Simulation summary

At the r2SCAN+U level, orthorhombic gallium chromium fluoride (GaCrF₆) in Imma, no. 74 shows a formation enthalpy of -3.0 eV per atom.
At the r²SCAN level, a (111)-oriented surface of tetragonal Zr-Nb compound ZrNb₉ in P4/m, no. 83 shows an E_vac − EF of 4.0 eV.
At the r2SCAN+U+rVV10 level, CsNaFe2Si2O8 in P21 shows a cell volume per atom of 15 A^3/atom.
According to r²SCAN, Ti2Re3Al2 in I4/mmm has a bulk modulus K of 214 GPa.
At the r²SCAN level, a (001)-oriented surface of orthorhombic molybdenum chromium boride (MoCrB₂) in Amm2, no. 38 shows a surface energy per unit area of 2.9 J/m².
At the r2SCANh level, scheelite-type NaReO₄ shows a magnetic moment per atom of 0.0 Bohr magnetons per atom.
According to r²SCAN, shandite-type Co₃InSnS₂ (temperature: 300) has a c-axis lattice thermal conductivity at room temperature from the Boltzmann transport equation with r2SCAN of 3.66 W/m·K.
According to Boltzmann equation in the hybrid HSE06, with H's mass set to 19, monoclinic ScHO in P2₁/c, no. 14 (temperature: 300, mass of: H, mass: 19.0) has a HSE06 Boltzmann-transport mean phonon thermal conductivity at room temperature with mass substitution on one element of 8.90 W/m·K, a κL along the highest-κL direction with one element's mass modified (BTE, HSE06, 300 K) of 11.55 W/m·K, a HSE06 Boltzmann-transport lattice thermal conductivity κl along the poorest-conducting direction at room temperature after mass substitution on one element of 6.46 W/m·K, a lattice thermal conductivity anisotropy ratio κ_max/κ_min at room temperature (BTE, HSE06, one element's mass changed) of 1.79, an average isotopically pure lattice thermal conductivity at room temperature (BTE, HSE06, atomic mass of one element changed) of 8.94 W/m·K and an average fractional linewidth Γ/ω at room temperature from the HSE06 phonon BTE with a fictitious mass for one atomic species of 1.51 %.
At the r²SCAN level, trigonal Re-Os-Ir compound Re₆OsIr in P-3m1, no. 164 shows a cell volume per atom of 14 A^3/atom.
At the r²SCAN level, rhombohedral Sr₂InO(OH)₃ in R3m, no. 160 shows a magnetic moment per atom of 0.0 Bohr magnetons per atom.
At the r2SCAN+rVV10 level, a (10-3)-oriented surface of monoclinic indium aluminum nitride (InAl₄N₅) in P2₁, no. 4 shows a surface energy per unit area of 2.4 J/m².
At the r²SCAN level, tetragonal Li₈Mg₄Hg₃ZnP₈ in P-4m2, no. 115 shows a G of 43 GPa and a Young's modulus (Y) of 103 GPa.
At the r²SCAN level, La3PrSn4O14 in R-3m (temperature: 300) shows a largest principal value of the r2SCAN BTE lattice thermal conductivity tensor at room temperature of 6.59 W/m·K, an isotope-pure κph at room temperature, averaged over directions (BTE, r2SCAN) of 5.82 W/m·K, a τ_4ph⁻¹/τ_tot⁻¹ for heat-carrying modes (r2SCAN-BTE, T = 300 K) of 8.0 %, a κ-weighted median phonon MFP (r2SCAN, BTE, 300 K) of 62.4 nm, a lattice thermal conductivity along the a axis at room temperature from the Boltzmann transport equation with r2SCAN of 5.41 W/m·K and a component of the lattice thermal conductivity tensor along b at room temperature (DFT-r2SCAN, BTE) of 5.41 W/m·K.
At the r²SCAN level, a (10-13)-oriented surface of trigonal PbGe₅O₁₂ in P-31m, no. 162 shows a surface energy per unit area of 1.0 J/m².
At the r²SCAN level, a (103)-oriented surface of tetragonal Fe-Ni-Be-Ga compound Fe₂NiBe₂Ga in P4/mmm, no. 123 shows a surface energy per unit area of 2.0 J/m².
According to r2SCAN+rVV10, tetragonal Be₅ZnAs₂Se₃ in I-4m2, no. 119 has a magnetic moment per atom of 0.0 Bohr magnetons per atom.